ZrO2(001) (monoclinic, clean surface), ordered monolayer of the thiol C10H5F17S (R-SH → RS* + H*, R = 1H,1H,2H,2H-perfluorodecyl, H* on a surface anion), grafting density 2.48 molecules/nm², 2 per simulation cell; r²SCAN+rVV10 on rev-vdW-DF2 geometries (remark: this kind of calculation missed its lab check; such changes were mostly too negative; the surface may rebuild to a lower form; includes a rearrangement of the surface); ΔΦ (vacuum level shift, no band bending) 0.41 eV
bare (1-102) surface of α-Al2O3, ordered monolayer of the phosphonic acid C4H11O3P (R-PO(OH)2 → RPO3H* + H*, R = butyl, H* on a surface anion), grafting density 4.11 molecules/nm², 1 per simulation cell; optB88-vdW on rev-vdW-DF2 geometries (remark: this kind of calculation missed its lab check; such changes were mostly too negative); ΔΦ (vacuum level shift, no band bending) -1.19 eV
clean tantalum (110) surface, ordered monolayer of the alcohol C8H18O (R-OH → RO* + ½ H2, R = octyl), grafting density 5.21 molecules/nm², 2 per simulation cell; BEEF-vdW on rev-vdW-DF2 geometries (remark: this kind of calculation missed its lab check; such changes were mostly too negative); Φ_coated − Φ_uncoated -2.59 eV
bare Pt(111), ordered monolayer of the phosphonic acid C8H19O3P (R-PO(OH)2 → RPO3* + H2, R = octyl), 3.75 molecules per nm², 1 per cell; rev-vdW-DF2 (remark: this kind of calculation missed its lab check; such changes were mostly too negative); Φ_coated − Φ_uncoated -1.44 eV
bare Ag(111), ordered monolayer of the phosphonic acid C10H6F17O3P (R-PO(OH)2 → RPO3* + H2, R = 1H,1H,2H,2H-perfluorodecyl), 2.78 molecules per nm², 1 per cell; r²SCAN+rVV10 on rev-vdW-DF2 geometries (remark: this kind of calculation missed its lab check; such changes were mostly too negative); Φ_coated − Φ_uncoated 2.11 eV
bare rutile GeO2(110), ordered monolayer of the amine C12H27N (R-NH2 → RNH2*, R = dodecyl), 4.2 molecules per nm², 3 per cell; r²SCAN+rVV10 on rev-vdW-DF2 geometries (remark: this kind of calculation missed its lab check; sensitive to the slab's thickness; such changes were mostly too negative; not every molecule is bonded to the surface); ΔΦ (vacuum level shift, no band bending) -2.97 eV
bare Au(111), ordered monolayer of the alkyne C6H10 (R-C≡CH → RCC* + ½ H2, R = butyl), 4.58 molecules per nm², 1 per cell; r²SCAN+rVV10 on rev-vdW-DF2 geometries (remark: this kind of calculation missed its lab check; such changes were mostly too negative; without the herringbone reconstruction); Φ_coated − Φ_uncoated -2.14 eV
clean nickel (111) surface, ordered monolayer of the phosphonic acid C12H27O3P (R-PO(OH)2 → RPO3* + H2, R = dodecyl), grafting density 3.85 molecules/nm², 1 per simulation cell; BEEF-vdW on rev-vdW-DF2 geometries (remark: this kind of calculation missed its lab check; such changes were mostly too negative); Φ_coated − Φ_uncoated -0.46 eV
uncoated GaN(10-10) substrate, ordered monolayer of the sulfonic acid C6H6O3S (R-SO3H → RSO3* + H*, R = phenyl, H* on a surface anion), grafting density 2.43 molecules/nm², 2 per simulation cell; BEEF-vdW on rev-vdW-DF2 geometries (remark: this kind of calculation missed its lab check; such changes were mostly too negative); ΔΦ (vacuum level shift, no band bending) -0.52 eV
clean h-La2O3(0001) surface, ordered monolayer of the sulfonic acid C18H38O3S (R-SO3H → RSO3* + H*, R = octadecyl, H* on a surface anion), grafting density 2.99 molecules/nm², 2 per simulation cell; BEEF-vdW on rev-vdW-DF2 geometries (remark: this kind of calculation missed its lab check; such changes were mostly too negative; includes a rearrangement of the surface); ΔΦ (vacuum level shift, no band bending) -0.78 eV
bare rutile SnO2(110), ordered monolayer of the amine C12H27N (R-NH2 → RNH2*, R = dodecyl), grafting density 4.66 molecules/nm², 2 per simulation cell; optB88-vdW on rev-vdW-DF2 geometries (remark: this kind of calculation missed its lab check; sensitive to the slab's thickness; such changes were mostly too negative; not every molecule is bonded to the surface); ΔΦ (vacuum level shift, no band bending) -2.38 eV
clean aluminum (111) surface, ordered monolayer of the alkyne C12H5F17 (R-C≡CH → RCC* + ½ H2, R = 1H,1H,2H,2H-perfluorodecyl), grafting density 3.63 molecules/nm², 1 per simulation cell; r²SCAN+rVV10 on rev-vdW-DF2 geometries (remark: this kind of calculation missed its lab check; such changes were mostly too negative; a thicker slab binds a little more weakly); Φ_coated − Φ_uncoated 0.37 eV
bare RuO2(110), ordered monolayer of the amine C4H11N (R-NH2 → RNH2*, R = butyl), 2.55 molecules per nm², 1 per cell; rev-vdW-DF2 (remark: this kind of calculation missed its lab check; r2SCAN+rVV10's magnetism here may be an artefact; such changes were mostly too negative; without spin, though the layer may be magnetic); Φ_coated − Φ_uncoated -1.84 eV
bare NiAl(110), ordered monolayer of the carboxylic acid C13H23F3O2 (R-COOH → RCOO* + ½ H2, R = 12,12,12-trifluorododecyl), 3.46 molecules per nm², 2 per cell; rev-vdW-DF2 (remark: this kind of calculation missed its lab check; such changes were mostly too negative); Φ_coated − Φ_uncoated -0.95 eV
bare Ir(111), ordered monolayer of the thiol C10H5F17S (R-SH → RS* + ½ H2, R = 1H,1H,2H,2H-perfluorodecyl), 2.62 molecules per nm², 1 per cell; optB88-vdW on rev-vdW-DF2 geometries (remark: this kind of calculation missed its lab check; such changes were mostly too negative; noisy by about 0.05 eV); Φ_coated − Φ_uncoated -0.55 eV
Si(111), with one OH on each top Si atom, ordered monolayer of the silanetriol C12H28O3Si (O-H* + R-Si(OH)3 → O-Si(OH)2R* + H2O, R = dodecyl), grafting density 3.91 molecules/nm², 2 per simulation cell; r²SCAN+rVV10 on rev-vdW-DF2 geometries (remark: this kind of calculation missed its lab check; such changes were mostly too negative; the silanes aren't cross-linked); ΔΦ (vacuum level shift, no band bending) 0.67 eV
unpassivated (10-10) face of wurtzite ZnO, ordered monolayer of the carboxylic acid C12H24O2 (R-COOH → RCOO* + H*, R = undecyl, H* on a surface anion), grafting density 3.98 molecules/nm², 2 per simulation cell; rev-vdW-DF2 (remark: this kind of calculation missed its lab check; such changes were mostly too negative); ΔΦ (vacuum level shift, no band bending) -0.68 eV
bare rutile TiO2(110), ordered monolayer of the carboxylic acid C7H6O2 (R-COOH → RCOO* + H*, R = phenyl, H* on a surface anion), 5.23 molecules per nm², 2 per cell; rev-vdW-DF2 (remark: this kind of calculation missed its lab check; sensitive to the slab's thickness; such changes were mostly too negative; not every molecule is bonded to the surface; protons moved, so the layer isn't quite the equation's product); ΔΦ (vacuum level shift, no band bending) -2.45 eV
bare tetragonal SrTiO3(001), TiO2-ended, ordered monolayer of the carboxylic acid C7H6O2 (R-COOH → RCOO* + H*, R = phenyl, H* on a surface anion), 2.2 molecules per nm², 2 per cell; optB88-vdW on rev-vdW-DF2 geometries (remark: this kind of calculation missed its lab check; such changes were mostly too negative); ΔΦ (vacuum level shift, no band bending) -1.18 eV
uncoated ZrN(100) substrate, ordered monolayer of the amine C18H39N (R-NH2 → RNH2*, R = octadecyl), grafting density 3.18 molecules/nm², 1 per simulation cell; rev-vdW-DF2 (remark: this kind of calculation missed its lab check; such changes were mostly too negative; its size may be too small, as electrons can leak through the layer); Φ_coated − Φ_uncoated -1.08 eV
uncoated MgO(100) substrate, ordered monolayer of the alcohol C8H18O (R-OH → RO* + H*, R = octyl, H* on a surface anion), grafting density 3.25 molecules/nm², 2 per simulation cell; BEEF-vdW on rev-vdW-DF2 geometries (remark: this kind of calculation missed its lab check; such changes were mostly too negative; protons moved, so the layer isn't quite the equation's product); ΔΦ (vacuum level shift, no band bending) -0.06 eV
clean rhodium (111) surface, ordered monolayer of the carboxylic acid C12H25NO2 (R-COOH → RCOO* + ½ H2, R = 11-aminoundecyl), grafting density 4.6 molecules/nm², 2 per simulation cell; rev-vdW-DF2 (remark: this kind of calculation missed its lab check; such changes were mostly too negative); Φ_coated − Φ_uncoated -2.32 eV
uncoated AlN(10-10) substrate, ordered monolayer of the thiol C12H23F3S (R-SH → RS* + H*, R = 12,12,12-trifluorododecyl, H* on a surface anion), grafting density 4.32 molecules/nm², 2 per simulation cell; r²SCAN+rVV10 on rev-vdW-DF2 geometries (remark: this kind of calculation missed its lab check; such changes were mostly too negative); ΔΦ (vacuum level shift, no band bending) 1.46 eV